Relaxed structures from a DFT study of P on Si's site next to Ti on Si's site in SiC (P63mc)

They can include metastable forms and reference structures, such as a clean host or a free molecule. Learned potentials proposed many of the starting structures, and made any amorphous part.

A periodic cell (C200PSi198Ti, charge +1), relaxed in HSE06:
400
Lattice="15.3638 0 0 -7.6819 13.3055 0 0 0 20.1123" pbc="T T T"
Si 0 0 -0.001
Si 3.073 0 -0.002
Si 12.291 0 -0.002
Si -1.537 2.661 -0.001
Si 1.537 2.661 -0.002
Si 4.609 2.661 -0.002
Si -3.073 5.323 -0.001
Si 0 5.323 -0.002
Si 3.073 5.323 -0.002
Si 6.146 5.322 -0.001
Si 9.218 5.323 -0.001
Si -4.609 7.984 -0.001
Si 1.537 7.984 -0.002
Si 4.609 7.983 -0.001
Si 7.682 7.983 -0.001
Si -6.145 10.645 -0.001
Si -3.073 10.645 -0.002
Si 3.073 10.644 -0.001
Si 6.145 10.644 -0.002
C 0.001 0 1.887
C 3.073 0.001 1.886
C 6.145 0 1.886
C 9.219 0.001 1.884
C 12.29 0 1.885
C -1.537 2.662 1.885
C 1.537 2.661 1.886
C 4.609 2.661 1.886
C 7.683 2.661 1.885
C 10.755 2.661 1.885
C -3.073 5.323 1.885
C 0 5.323 1.884
C 3.073 5.323 1.884
C 6.146 5.322 1.886
C 9.218 5.322 1.886
C -4.609 7.984 1.886
C -1.536 7.984 1.885
C 1.536 7.984 1.885
C 4.609 7.983 1.885
C 7.682 7.983 1.885
C -6.145 10.646 1.887
C -3.073 10.645 1.886
C 0 10.644 1.884
C 3.072 10.645 1.885
C 6.145 10.644 1.884
Si -0.001 1.775 2.512
Si 3.073 1.774 2.513
Si 6.146 1.776 2.51
Si 9.219 1.774 2.512
Si 12.291 1.774 2.512
Si -1.537 4.436 2.512
Si 1.536 4.437 2.511
Si 4.609 4.436 2.512
Si 7.682 4.435 2.513
Si 10.755 4.436 2.513
Si -3.073 7.097 2.512
Si 0 7.097 2.512
Si 3.073 7.096 2.512
Si 6.145 7.097 2.512
Si 9.219 7.097 2.513
Si -4.609 9.757 2.513
Si -1.536 9.757 2.511
Si 1.536 9.757 2.512
Si 4.609 9.757 2.512
Si 7.681 9.757 2.511
Si -6.144 12.42 2.515
Si -3.074 12.419 2.512
Si 0.002 12.418 2.508
Si 3.073 12.418 2.512
Si 6.145 12.418 2.511
C -0.001 1.775 4.404
C 3.073 1.774 4.411
C 6.147 1.775 4.404
C 9.219 1.774 4.407
C 12.291 1.774 4.405
C -1.536 4.436 4.405
C 1.536 4.438 4.403
C 4.609 4.436 4.406
C 7.682 4.434 4.408
C 10.755 4.435 4.406
C -3.073 7.097 4.406
C 0 7.097 4.404
C 3.072 7.096 4.406
C 6.145 7.096 4.405
C 9.219 7.097 4.407
C -4.608 9.758 4.408
C -1.535 9.758 4.405
C 1.536 9.757 4.407
C 4.608 9.757 4.405
C 7.68 9.757 4.403
C -6.143 12.421 4.413
C -3.074 12.42 4.41
C 0.003 12.417 4.402
C 3.072 12.418 4.406
C 6.143 12.417 4.403
Si 3.073 0.003 5.035
Si 6.151 0 5.008
Si 9.22 0 5.022
Si 12.29 0 5.024
Si 15.359 0 5.02
Si -1.537 2.662 5.025
Si 1.534 2.666 5.02
Si 4.61 2.664 5.021
Si 7.684 2.661 5.025
Si 10.756 2.662 5.024
Si -3.072 5.323 5.025
Si -0.001 5.323 5.023
Si 3.072 5.323 5.024
Si 6.146 5.324 5.024
Si 9.22 5.323 5.026
Si -4.608 7.983 5.026
Si -1.536 7.982 5.023
Si 1.536 7.983 5.025
Si 4.609 7.983 5.025
Si 7.681 7.983 5.024
Si -3.069 10.643 5.021
Si 0.001 10.644 5.023
Si 3.073 10.644 5.024
Si 6.144 10.644 5.024
Si 9.215 10.642 5.021
C 9.219 -0.001 6.917
C 12.288 -0.001 6.911
C -1.537 2.662 6.914
C 1.534 2.67 6.904
C 4.614 2.665 6.913
C 7.683 2.658 6.921
C 10.755 2.661 6.913
C -3.072 5.323 6.913
C -0.001 5.325 6.911
C 3.073 5.321 6.914
C 6.146 5.324 6.912
C 9.219 5.322 6.914
C -4.608 7.985 6.916
C -1.535 7.984 6.911
C 1.536 7.984 6.914
C 4.608 7.982 6.913
C 7.68 7.982 6.911
C -3.064 10.645 6.914
C -0.001 10.647 6.919
C 3.072 10.643 6.913
C 6.143 10.643 6.912
C 9.212 10.641 6.906
C -1.525 13.303 6.896
C 7.673 13.302 6.905
C 3.077 0.005 6.954
Si 1.506 0.903 7.527
Si 4.646 0.896 7.518
Si 7.684 0.882 7.527
Si 10.756 0.889 7.538
Si 13.82 0.888 7.54
Si 3.071 3.547 7.536
Si 9.222 3.549 7.539
Si -0.004 3.554 7.54
Si 6.149 3.556 7.54
Si 12.291 3.55 7.541
Si -1.536 6.21 7.54
Si 1.535 6.209 7.54
Si 4.609 6.21 7.54
Si 7.682 6.21 7.54
Si 10.756 6.209 7.541
Si -3.068 8.867 7.54
Si 0 8.869 7.539
Si 3.073 8.869 7.54
Si 6.144 8.869 7.541
Si 9.215 8.866 7.541
Si -4.614 11.505 7.529
Si -1.532 11.541 7.524
Si 1.541 11.529 7.54
Si 4.608 11.531 7.54
Si 7.677 11.53 7.538
C 1.424 0.947 9.396
C 4.791 0.915 9.417
C 10.743 0.89 9.432
C 13.799 0.888 9.433
C 3.08 3.53 9.432
C 9.217 3.539 9.433
C -0.012 3.567 9.433
C 6.159 3.567 9.435
C 12.288 3.551 9.433
C -1.538 6.213 9.433
C 1.536 6.209 9.434
C 4.609 6.207 9.434
C 7.683 6.208 9.433
C 10.756 6.21 9.433
C -3.054 8.869 9.433
C -0.005 8.882 9.433
C 3.072 8.869 9.433
C 6.143 8.867 9.434
C 9.207 8.853 9.434
C -4.617 11.415 9.401
C 1.542 11.529 9.435
C 4.606 11.531 9.434
C 7.675 11.529 9.432
C 7.663 0.853 9.457
C -1.529 11.6 9.453
Ti 3.063 0.002 9.986
P 6.181 0.01 10.052
Si 15.327 -0.001 10.057
Si 1.516 2.683 10.059
Si 4.637 2.689 10.066
Si 7.681 2.675 10.064
Si 10.757 2.663 10.057
Si 13.822 2.664 10.056
Si -3.073 5.324 10.056
Si -0.005 5.331 10.058
Si 3.075 5.321 10.056
Si 6.15 5.336 10.059
Si 9.218 5.323 10.056
Si -4.609 7.984 10.055
Si -1.531 7.979 10.059
Si 1.538 7.985 10.056
Si 4.608 7.982 10.056
Si 7.676 7.976 10.058
Si -3.075 10.631 10.067
Si 0.02 10.646 10.064
Si 3.079 10.638 10.058
Si 6.14 10.64 10.056
Si 9.195 10.618 10.06
Si 1.557 13.29 10.067
Si 4.596 13.303 10.058
C 6.154 0.002 11.872
C 9.224 -0.001 11.943
C 12.288 -0.001 11.943
C 15.357 0 11.942
C -1.538 2.662 11.941
C 1.532 2.665 11.942
C 4.61 2.664 11.942
C 7.685 2.662 11.941
C 10.755 2.662 11.941
C -3.072 5.323 11.941
C -0.001 5.325 11.943
C 3.072 5.321 11.941
C 6.146 5.324 11.943
C 9.219 5.322 11.94
C -4.608 7.984 11.94
C -1.535 7.983 11.943
C 1.535 7.983 11.941
C 4.608 7.982 11.942
C 7.68 7.981 11.943
C -3.07 10.642 11.942
C 0.001 10.643 11.941
C 3.073 10.643 11.942
C 6.143 10.643 11.942
C 9.214 10.64 11.943
C 3.068 0.001 11.998
Si -0.004 1.775 12.573
Si 3.067 1.783 12.578
Si 6.148 1.791 12.565
Si 9.225 1.776 12.574
Si 12.292 1.774 12.573
Si -1.537 4.436 12.572
Si 1.533 4.439 12.575
Si 4.609 4.443 12.575
Si 7.684 4.442 12.574
Si 10.756 4.437 12.572
Si -3.073 7.096 12.572
Si 0.001 7.096 12.575
Si 3.073 7.096 12.572
Si 6.145 7.098 12.575
Si 9.218 7.097 12.571
Si -4.614 9.754 12.574
Si -1.534 9.751 12.576
Si 1.542 9.753 12.574
Si 4.61 9.755 12.574
Si 7.677 9.753 12.575
Si -6.159 12.413 12.578
Si -3.081 12.41 12.564
Si 0.019 12.41 12.566
Si 3.079 12.414 12.577
Si 6.141 12.416 12.574
C 6.146 1.767 14.45
C 0 1.774 14.463
C 3.072 1.781 14.466
C 9.219 1.774 14.461
C 12.291 1.774 14.463
C -1.537 4.435 14.463
C 1.536 4.437 14.464
C 4.61 4.436 14.463
C 7.682 4.435 14.462
C 10.755 4.436 14.462
C -3.073 7.097 14.462
C 0 7.097 14.464
C 3.072 7.096 14.462
C 6.145 7.096 14.464
C 9.218 7.097 14.462
C -4.609 9.759 14.462
C -1.535 9.756 14.461
C 1.536 9.758 14.462
C 4.608 9.757 14.463
C 7.68 9.756 14.464
C -6.151 12.415 14.467
C -3.06 12.42 14.452
C -0.005 12.422 14.45
C 3.072 12.418 14.464
C 6.143 12.418 14.464
Si 3.072 0.002 15.076
Si 6.148 0 15.087
Si 9.22 0.001 15.083
Si 12.291 0 15.087
Si 15.361 0 15.088
Si -1.537 2.662 15.086
Si 1.533 2.664 15.088
Si 4.608 2.663 15.084
Si 7.684 2.661 15.082
Si 10.757 2.663 15.085
Si -3.073 5.322 15.085
Si -0.001 5.323 15.086
Si 3.072 5.323 15.086
Si 6.146 5.323 15.087
Si 9.219 5.323 15.085
Si -4.609 7.983 15.085
Si -1.536 7.981 15.086
Si 1.536 7.982 15.086
Si 4.609 7.983 15.086
Si 7.682 7.983 15.086
Si -3.07 10.643 15.083
Si 0 10.643 15.083
Si 3.073 10.643 15.087
Si 6.144 10.644 15.087
Si 9.216 10.643 15.088
C -0.001 0 16.971
C 3.074 -0.001 16.963
C 6.146 0.001 16.968
C 9.217 0 16.967
C 12.291 0 16.971
C -1.537 2.661 16.97
C 1.536 2.661 16.971
C 4.611 2.661 16.967
C 7.681 2.66 16.966
C 10.754 2.661 16.969
C -3.073 5.323 16.97
C 0 5.322 16.971
C 3.073 5.322 16.97
C 6.146 5.322 16.97
C 9.218 5.322 16.969
C -4.609 7.984 16.97
C -1.537 7.984 16.97
C 1.537 7.984 16.97
C 4.609 7.983 16.97
C 7.682 7.983 16.971
C -6.146 10.644 16.971
C -3.073 10.646 16.967
C 0 10.646 16.966
C 3.073 10.644 16.97
C 6.145 10.644 16.971
Si 1.537 0.887 17.597
Si 4.609 0.887 17.597
Si 7.682 0.888 17.598
Si 10.755 0.887 17.598
Si 13.827 0.888 17.6
Si -0.001 3.548 17.6
Si 3.073 3.548 17.598
Si 6.146 3.549 17.599
Si 9.218 3.549 17.598
Si 12.291 3.549 17.599
Si -1.537 6.209 17.599
Si 1.536 6.209 17.599
Si 4.609 6.209 17.6
Si 7.682 6.209 17.6
Si 10.755 6.21 17.599
Si -3.073 8.871 17.598
Si 0 8.871 17.598
Si 3.073 8.87 17.6
Si 6.145 8.87 17.6
Si 9.218 8.87 17.6
Si -4.61 11.532 17.597
Si -1.536 11.532 17.598
Si 1.537 11.531 17.598
Si 4.609 11.531 17.6
Si 7.682 11.531 17.6
C 1.537 0.887 19.489
C 4.609 0.887 19.489
C 7.682 0.887 19.489
C 10.754 0.887 19.489
C 13.827 0.887 19.491
C 0 3.548 19.491
C 3.073 3.548 19.489
C 6.146 3.548 19.49
C 9.218 3.548 19.489
C 12.291 3.548 19.49
C -1.537 6.21 19.49
C 1.536 6.209 19.49
C 4.61 6.209 19.49
C 7.682 6.209 19.491
C 10.754 6.21 19.49
C -3.073 8.871 19.49
C 0 8.871 19.489
C 3.073 8.87 19.491
C 6.146 8.87 19.491
C 9.218 8.871 19.491
C -4.609 11.532 19.489
C -1.536 11.532 19.489
C 1.536 11.532 19.489
C 4.609 11.532 19.491
C 7.682 11.531 19.491
Si 6.145 0 20.11
Si 9.219 0 20.11
Si 7.682 2.662 20.11
Si 10.754 2.661 20.11
Si -1.537 7.984 20.11
Si 0 10.644 20.109

A periodic cell (C200PSi198Ti, net moment 1 μB), relaxed in HSE06:
400
Lattice="15.3638 0 0 -7.6819 13.3055 0 0 0 20.1123" pbc="T T T"
Si 3.072 -0.001 -0.002
Si 6.146 0 -0.001
Si 9.218 0 -0.001
Si 12.291 0 -0.001
Si 7.682 2.661 -0.002
Si 10.755 2.661 -0.001
Si -3.073 5.322 -0.001
Si 6.145 5.322 -0.002
Si 9.218 5.322 0
Si -4.61 7.984 -0.001
Si -1.537 7.984 -0.002
Si 1.536 7.984 -0.001
Si 7.682 7.984 0
Si -6.146 10.644 -0.001
Si -3.074 10.644 -0.001
Si 0 10.645 -0.001
Si 3.072 10.645 -0.001
Si 6.146 10.644 -0.001
C 0.001 0 1.885
C 3.072 0 1.886
C 6.145 0.001 1.885
C 9.218 0.001 1.886
C 12.291 0.001 1.885
C -1.537 2.662 1.883
C 1.536 2.663 1.881
C 4.609 2.662 1.883
C 7.681 2.661 1.885
C 10.754 2.661 1.885
C -3.073 5.322 1.884
C 0 5.323 1.884
C 3.072 5.323 1.884
C 6.145 5.322 1.884
C 9.218 5.322 1.885
C -4.61 7.985 1.886
C -1.537 7.984 1.884
C 1.535 7.984 1.885
C 4.608 7.983 1.883
C 7.681 7.985 1.887
C -6.146 10.645 1.886
C -3.074 10.645 1.886
C -0.001 10.646 1.886
C 3.071 10.645 1.884
C 6.146 10.645 1.887
Si 0 1.776 2.509
Si 3.072 1.777 2.508
Si 6.145 1.775 2.513
Si 9.218 1.775 2.514
Si 12.291 1.775 2.513
Si -1.537 4.436 2.512
Si 1.535 4.436 2.512
Si 4.608 4.436 2.512
Si 7.681 4.436 2.514
Si 10.754 4.436 2.514
Si -3.073 7.096 2.512
Si -0.001 7.097 2.513
Si 3.072 7.097 2.512
Si 6.144 7.097 2.511
Si 9.218 7.096 2.514
Si -4.612 9.759 2.518
Si -1.537 9.758 2.513
Si 1.535 9.758 2.513
Si 4.607 9.757 2.511
Si 7.684 9.759 2.518
Si -6.146 12.416 2.515
Si -3.072 12.419 2.512
Si -0.001 12.42 2.515
Si 3.073 12.419 2.514
Si 6.145 12.42 2.513
C 0 1.78 4.399
C 3.072 1.78 4.399
C 6.144 1.776 4.407
C 9.218 1.775 4.406
C 12.291 1.775 4.405
C -1.537 4.437 4.403
C 1.535 4.437 4.406
C 4.607 4.436 4.405
C 7.681 4.436 4.406
C 10.754 4.436 4.406
C -3.072 7.096 4.402
C -0.002 7.098 4.406
C 3.07 7.097 4.404
C 6.141 7.096 4.401
C 9.217 7.096 4.404
C -4.612 9.76 4.413
C -1.538 9.758 4.405
C 1.534 9.758 4.404
C 4.605 9.756 4.399
C 7.684 9.76 4.413
C -6.146 12.417 4.411
C -3.072 12.42 4.404
C -0.002 12.421 4.409
C 3.072 12.42 4.406
C 6.146 12.421 4.405
Si 0 0.008 5.019
Si 3.073 0.007 5.011
Si 6.144 0.002 5.028
Si 9.218 0.001 5.028
Si 12.292 0.001 5.028
Si -1.537 2.664 5.024
Si 1.535 2.664 5.023
Si 4.608 2.664 5.024
Si 7.682 2.663 5.026
Si 10.755 2.662 5.027
Si -3.073 5.323 5.025
Si -0.002 5.324 5.026
Si 3.071 5.325 5.025
Si 6.144 5.324 5.025
Si 9.218 5.324 5.028
Si -4.608 7.98 5.024
Si -1.539 7.984 5.027
Si 1.534 7.985 5.026
Si 4.607 7.984 5.025
Si 7.678 7.981 5.024
Si -3.073 10.645 5.026
Si -0.001 10.645 5.027
Si 3.071 10.644 5.025
Si 6.139 10.643 5.021
Si -6.145 10.645 5.053
C 0.003 0.019 6.9
C 3.076 0.017 6.89
C 6.141 0.004 6.922
C 9.217 0.001 6.915
C 12.293 0.001 6.915
C -1.536 2.666 6.909
C 1.537 2.663 6.917
C 4.608 2.665 6.915
C 7.681 2.663 6.913
C 10.755 2.662 6.913
C -3.071 5.321 6.91
C -0.001 5.324 6.913
C 3.07 5.325 6.912
C 6.141 5.321 6.91
C 9.217 5.322 6.915
C -4.603 7.977 6.902
C -1.54 7.986 6.915
C 1.533 7.985 6.912
C 4.605 7.983 6.911
C 7.672 7.976 6.901
C -3.07 10.648 6.912
C -0.001 10.646 6.912
C 3.068 10.644 6.91
C 6.131 10.64 6.895
C -6.146 10.65 6.967
Si 1.546 0.886 7.524
Si 4.603 0.894 7.531
Si 7.682 0.89 7.541
Si 10.756 0.888 7.542
Si 13.829 0.895 7.541
Si 9.219 3.549 7.543
Si 12.292 3.55 7.541
Si -0.002 3.55 7.539
Si 3.072 3.555 7.54
Si 6.146 3.551 7.54
Si -1.539 6.211 7.542
Si 1.534 6.212 7.541
Si 4.608 6.211 7.541
Si 7.677 6.206 7.545
Si 10.758 6.206 7.545
Si 9.217 8.83 7.547
Si -3.081 8.874 7.541
Si -0.003 8.871 7.542
Si 3.07 8.871 7.541
Si 6.145 8.871 7.539
Si -1.533 11.531 7.545
Si 1.535 11.531 7.542
Si 4.604 11.529 7.543
Si -4.584 11.565 7.539
Si 7.641 11.554 7.533
C 7.674 0.891 9.433
C 10.755 0.887 9.433
C 13.833 0.914 9.433
C 0.007 3.541 9.433
C 6.141 3.537 9.432
C 9.219 3.541 9.434
C 12.295 3.544 9.433
C 3.073 3.558 9.434
C -1.537 6.21 9.434
C 1.534 6.211 9.433
C 4.605 6.208 9.434
C 7.659 6.169 9.436
C 10.774 6.175 9.436
C 9.208 8.667 9.383
C -3.091 8.887 9.433
C -0.004 8.872 9.434
C 3.067 8.869 9.434
C 6.141 8.868 9.431
C -1.511 11.533 9.437
C 1.534 11.533 9.433
C 4.579 11.529 9.433
C 7.533 11.615 9.363
C -4.462 11.71 9.403
C 1.6 0.863 9.451
C 4.577 0.906 9.458
Ti 9.217 10.612 9.936
P 3.109 0.027 10.047
Si 6.125 10.653 10.049
Si 9.219 -0.001 10.054
Si -1.538 2.668 10.058
Si 1.547 2.673 10.062
Si 4.608 2.69 10.066
Si 7.683 2.662 10.056
Si 10.757 2.66 10.055
Si -3.066 5.309 10.058
Si 0.001 5.324 10.055
Si 3.07 5.333 10.057
Si 6.135 5.309 10.058
Si 9.218 5.315 10.054
Si 7.666 7.942 10.056
Si 10.752 7.947 10.054
Si -1.544 7.99 10.055
Si 1.533 7.985 10.056
Si 4.607 7.985 10.054
Si 0.011 10.643 10.058
Si 3.062 10.644 10.056
Si -3.051 10.668 10.06
Si -1.528 13.3 10.062
Si 4.613 13.304 10.051
Si 7.665 13.3 10.056
C 0.004 -0.001 11.938
C 3.08 0.007 11.872
C 6.149 0.002 11.941
C 9.22 0 11.94
C 12.295 -0.001 11.939
C -1.533 2.661 11.943
C 1.537 2.663 11.941
C 4.61 2.667 11.945
C 7.683 2.661 11.941
C 10.757 2.66 11.941
C -3.068 5.317 11.945
C 0 5.322 11.941
C 3.071 5.324 11.943
C 6.141 5.318 11.945
C 9.219 5.319 11.942
C -4.605 7.975 11.944
C -1.538 7.983 11.942
C 1.535 7.983 11.942
C 4.608 7.982 11.942
C 7.676 7.974 11.946
C -3.068 10.644 11.942
C 0.003 10.643 11.944
C 3.071 10.643 11.943
C 6.146 10.642 11.939
C -6.136 10.626 12.031
Si -0.001 1.77 12.57
Si 3.074 1.788 12.563
Si 6.149 1.778 12.572
Si 9.221 1.774 12.57
Si 12.293 1.772 12.569
Si -1.535 4.434 12.574
Si 1.536 4.44 12.572
Si 4.608 4.442 12.577
Si 7.682 4.437 12.571
Si 10.756 4.434 12.571
Si -3.074 7.092 12.573
Si -0.001 7.097 12.57
Si 3.072 7.099 12.571
Si 6.145 7.095 12.573
Si 9.217 7.096 12.571
Si -4.612 9.753 12.582
Si -1.533 9.756 12.572
Si 1.538 9.756 12.573
Si 4.612 9.758 12.57
Si 7.689 9.756 12.573
Si -6.153 12.39 12.555
Si -3.06 12.41 12.561
Si 0.006 12.416 12.571
Si 3.076 12.417 12.568
Si 6.148 12.412 12.567
C 0 1.774 14.46
C 3.074 1.768 14.45
C 6.147 1.774 14.461
C 9.219 1.773 14.461
C 12.292 1.773 14.462
C -1.535 4.433 14.465
C 1.537 4.434 14.462
C 4.608 4.434 14.466
C 7.682 4.434 14.463
C 10.755 4.434 14.463
C -3.07 7.092 14.465
C 0 7.095 14.462
C 3.072 7.096 14.463
C 6.143 7.092 14.465
C 9.219 7.095 14.465
C -4.595 9.746 14.477
C 7.673 9.749 14.473
C -1.533 9.757 14.463
C 1.537 9.757 14.464
C 4.608 9.756 14.463
C -6.137 12.429 14.454
C -3.078 12.421 14.451
C 0 12.418 14.462
C 3.074 12.418 14.461
C 6.149 12.416 14.461
Si 0.004 -0.001 15.08
Si 3.072 -0.001 15.084
Si 6.145 0 15.08
Si 9.22 0 15.083
Si -1.536 2.66 15.083
Si 1.536 2.659 15.08
Si 4.61 2.66 15.081
Si 7.684 2.662 15.083
Si 10.756 2.66 15.083
Si -3.072 5.32 15.085
Si 0 5.322 15.084
Si 3.072 5.323 15.085
Si 6.146 5.322 15.086
Si 9.219 5.323 15.084
Si -4.606 7.979 15.089
Si -1.536 7.982 15.084
Si 1.536 7.983 15.084
Si 4.609 7.983 15.084
Si 7.68 7.981 15.087
Si -6.143 10.64 15.068
Si -3.072 10.64 15.085
Si 0.001 10.643 15.084
Si 3.074 10.644 15.083
Si 6.146 10.64 15.086
Si 4.612 13.303 15.082
C 0.001 -0.001 16.967
C 3.075 0 16.968
C 6.145 -0.001 16.966
C 9.219 -0.001 16.969
C 12.292 -0.001 16.969
C -1.536 2.659 16.969
C 1.538 2.659 16.966
C 4.608 2.659 16.967
C 7.682 2.66 16.969
C 10.755 2.66 16.969
C -3.073 5.321 16.971
C 0.001 5.322 16.97
C 3.072 5.322 16.97
C 6.146 5.321 16.971
C 9.218 5.321 16.971
C -4.609 7.98 16.975
C -1.536 7.983 16.97
C 1.536 7.983 16.97
C 4.609 7.983 16.971
C 7.682 7.98 16.974
C -6.145 10.645 16.963
C -3.07 10.647 16.971
C 0 10.645 16.97
C 3.073 10.645 16.97
C 6.144 10.645 16.972
Si 1.537 0.885 17.596
Si 4.609 0.886 17.598
Si 7.682 0.886 17.596
Si 10.756 0.886 17.598
Si 13.829 0.885 17.597
Si 0 3.547 17.596
Si 3.073 3.548 17.596
Si 6.146 3.547 17.597
Si 9.219 3.547 17.598
Si 12.291 3.547 17.598
Si -1.537 6.209 17.598
Si 1.536 6.209 17.599
Si 4.609 6.209 17.598
Si 7.683 6.208 17.601
Si 10.755 6.208 17.601
Si -3.073 8.87 17.598
Si 0 8.87 17.599
Si 3.073 8.87 17.598
Si 6.146 8.87 17.599
Si 9.218 8.871 17.596
Si -4.61 11.53 17.596
Si -1.536 11.531 17.599
Si 1.537 11.531 17.598
Si 4.61 11.531 17.599
Si 7.683 11.529 17.596
C 1.537 0.887 19.488
C 4.609 0.887 19.49
C 7.682 0.887 19.489
C 10.755 0.887 19.49
C 13.828 0.886 19.489
C 0 3.548 19.488
C 3.073 3.548 19.488
C 6.145 3.547 19.489
C 9.218 3.547 19.49
C 12.291 3.547 19.489
C -1.537 6.209 19.49
C 1.536 6.21 19.49
C 4.609 6.209 19.49
C 7.682 6.209 19.492
C 10.754 6.209 19.492
C -3.073 8.871 19.49
C 0 8.871 19.49
C 3.072 8.871 19.49
C 6.145 8.87 19.491
C 9.218 8.871 19.49
C -4.61 11.531 19.489
C -1.536 11.532 19.491
C 1.536 11.532 19.49
C 4.609 11.531 19.491
C 7.682 11.531 19.489
Si 0.001 -0.001 20.11
Si -1.537 2.661 20.109
Si 1.536 2.662 20.108
Si 4.609 2.661 20.109
Si 0 5.322 20.11
Si 3.073 5.322 20.11
Si 4.609 7.983 20.11
